Computed values

Ca₂MgPd₄Sb₃ (No. 115) by DFT (PBEsol) → electronic density of states near the Fermi level (within about 0.4 eV) 0.462 states/eV per atom
Na₂SSe₃SnZn (No. 8) by BEEF-vdW (remark: doubtful) → hole effective mass (harmonic mean over directions) 0.954 mₑ
mitrofanovite Pt3Te4 (R-3m), Co substituting for Pt (next to 3 Pt and 3 Te), 1 in 12 by DFT (r2SCAN) → ΔE_sub 1.30 eV
Ge₂O₈TaY (No. 82), neutral Liᵢ center, 24-atom cell by MS2 → total spin moment m_s of the cell 1 μB, maximum spin magnetic moment on a single atom 0.358 μB